Simulation summary

Formula; Symmetry; Functional; Excess enthalpy over a mechanical mixture of Amm2 Al4PAsSb2 and Amm2 In4PAsSb2 [meV per atom]
Al2In2PAsSb2; Amm2; r2SCANh; 10.02